Computed values

titanium niobium germanide (TiNbGe₄) [No. 5], Mg-for-Ti substitution, sublattice concentration 1/5 by PET-OMat-S (machine-learned potential) → substitutional energy 1.88 eV
chromium manganese selenide (CrMnSe₂) [No. 164] by PET-OMat-S (machine-learned potential) (remark: not the ground state) → softest optical mode frequency at q = 0 (negative if unstable) 125.8 cm^-1
Mn2CoNi [P4/mmm], (110) surface, 8.1 Å film by PET-OMat-S (machine-learned potential) → surface energy per unit area 2.10 J/m2
lanthanum rhodium germanide (LaRhGe₃) [No. 107] by revPBE → electronic DOS in a window of about ±0.2 eV centered on the Fermi energy 0.347 states/eV per atom
indium scandium zinc oxide (InScZnO₄) [No. 160], neutral Zn monovacancy, 49-atom host supercell, chemical potentials taken from the elemental phases by rev-vdW-DF2 (remark: doubtful: it includes the strain energy of another functional's geometry) → E_f 6.02 eV
Sn3Ge5 [Pm], Sb substituting for Sn (site 6 of 6), 8.33% Sb by LAK → electronic DOS in a window of about ±0.4 eV centered on the Fermi energy 0.159 states/eV per atom
intermetallic AgCu₂Sn (100) [No. 31], slab thickness = 6.7 Å by GGA-PBEsol → electronic DOS in a window of about ±0.2 eV centered on the Fermi energy 0.383 states/eV per atom
CeAs [Fm-3m], neutral O interstitial, 32-atom cell by GGA-PBEsol (remark: doubtful) → total spin magnetic moment of the cell 8.722 μ_B
Ga5N2P2As [Cm] by r²SCAN → lattice constant a 6.280 Å, lattice parameter b 3.626 Å, cell parameter along the c axis 15.09 Å
trigonal YOF (0001), slab thickness = 12.5 Å by LDA → ionization potential 6.71 eV
intermetallic MnCu (112̄0) [No. 166], slab thickness = 7.7 Å by GGA-PBE (remark: not the ground state) → electronic DOS in a window of about ±0.2 eV centered on the Fermi energy 0.807 states/eV per atom, spin polarization around the Fermi energy -44.44 %, highest spin magnetic moment among all atomic sites 3.816 μ_B
TiTaGe2Si2 [F222], (110) surface, 6.3 Å film by r²SCAN → electronic DOS in a window of about ±0.2 eV centered on the Fermi energy 0.510 states/eV per atom
claudetite (As₂O₃), atomically thin sheet, 1L by MACE-MPA-0+D3(BJ) (machine-learned potential) → cleavage energy Ecl 0.43 J/m2
indium telluride (InTe) [No. 194], (101̄0) surface plane, slab thickness = 3.7 Å by LDA (remark: doubtful) → electronic DOS in a window of about ±0.2 eV centered on the Fermi energy 0.390 states/eV per atom
magnesium cadmium oxide (MgCd₂O₃) [No. 156], (112̄0) surface plane, slab thickness = 3.4 Å by RPBE (remark: doubtful: it includes the strain energy of another functional's geometry) → surface energy per unit area 0.75 J/m2
MnP-type PdSi (100) [No. 62], slab thickness = 11.1 Å by GGA-PBEsol → average nearest-neighbour interatomic distance 2.409 Å, height difference between the highest and lowest nuclei in the film 10.04 Å, separation of the closest pair of atoms 2.362 Å
scandium aluminum nitride (Sc₂AlN₃) [No. 15], (010) surface plane, slab thickness = 9.3 Å by GGA-PBEsol → average nearest-neighbour interatomic distance 2.032 Å, height difference between the highest and lowest nuclei in the film 7.732 Å, separation of the closest pair of atoms 1.958 Å
tantalum niobium oxide (TaNbO₅) [No. 10], Hf-for-Ta substitution, sublattice concentration 1/4 by BLYP (remark: doubtful: it includes the strain energy of another functional's geometry) → substitutional energy 0.21 eV
intermetallic TiCoNi₂Al₂ (010) [No. 38], slab thickness = 8.1 Å by GGA-PBEsol → calculated electronic band gap 0.00 eV
Cu3Au-type Ni₃Pt by PET-OMat-S (machine-learned potential) → volume per atom 12.1 Å^3/atom
tungsten germanide (WGe₂) [No. 139], (001) surface plane, slab thickness = 16.6 Å by MS2 (remark: doubtful: it includes the strain energy of another functional's geometry) → surface energy per unit area 1.97 J/m2
MoW2S6 [Cm], sheet, 2 layers by r2SCAN+D3(BJ) (remark: doubtful) → ionization potential 5.56 eV
HfZrC2 [R-3m], neutral Zr-on-Hf antisite, 28-atom cell by WC → electronic DOS in a window of about ±0.4 eV centered on the Fermi energy 0.155 states/eV per atom
As [No. 64], atomically thin sheet, 2 monolayers by r2SCAN+D4 → ionization potential 4.63 eV